When tantalum incorporated on the vanadium sublattice (Ta(V)) in Hf2VN3 (space group P-3m1) (site fraction 1/4) is calculated with PET-OMAD-S (machine-learned potential), the substitution energy is 0.00 eV.
We ran DFT (PBEsol) on bismuth incorporated on the sulfur sublattice (Bi(S)) (site 1 of 2) in Sc2S3 (space group Fddd) (site fraction 1/24) and found that its substitution energy is 3.73 eV.
We ran MACE-MPA-0 (machine-learned potential) on zinc incorporated on the magnesium sublattice (Zn(Mg)) in MgGd3O (space group R-3m) (site fraction 1/6) and found that its substitution energy is -0.29 eV.
We ran r2SCAN meta-GGA on copper incorporated on the magnesium sublattice (Cu(Mg)) in chalcopyrite MgSnSb2 (site fraction 1/10) and found that its substitution energy is 1.44 eV.
When hafnium incorporated on the yttrium sublattice (Hf(Y)) in ordered YAs0.5Sb0.5 (space group R-3m) (site fraction 1/14) is calculated with r2SCAN+SOC (remark: doubtful: it includes the strain energy of another functional's geometry), the substitution energy is 1.65 eV.
We ran HSE06 hybrid DFT on gallium incorporated on the platinum sublattice (Ga(Pt)) (4-fold site) in La2IrPt3Si4 (space group P-4m2) (site fraction 1/12) (remark: doubtful: it includes the strain energy of another functional's geometry) and found that its substitution energy is 1.78 eV.
When Mg substituting for In in Cu2In (space group Fd-3m) (1 in 8) is calculated with vdW-DF-cx (remark: doubtful: it includes the strain energy of another functional's geometry), the substitution energy is -0.47 eV.
When tin incorporated on the aluminum sublattice (Sn(Al)) (site 1 of 2) in Ba2Al3 (space group P-1) (site fraction 1/18) is calculated with r2SCAN+SOC (remark: doubtful: it includes the strain energy of another functional's geometry), the substitution energy is -0.63 eV.